Computed values

With PBEsol (partly with r²SCAN force constants) + T-matrix and Boltzmann transport, we obtain for Zn at the Si position in 4H-silicon carbide (polytype 4H, site Si(h), charge state 0, 2 unpaired e⁻, defect conc. 1E20/cm³, avg. over directions) (remark: the same calculation in r2SCAN missed its lab check; leaves out scattering by the defect's spin or reorientation; rough, as its electronic state depends on the k-points; sensitive to a small gap between the defect's levels) a lattice thermal conductivity κL at 300 K in the mass-only approximation for defect scattering of 240 W m⁻¹ K⁻¹ and a lattice thermal conductivity κL at 300 K including only the force-constant perturbation of the defect of 224 W m⁻¹ K⁻¹.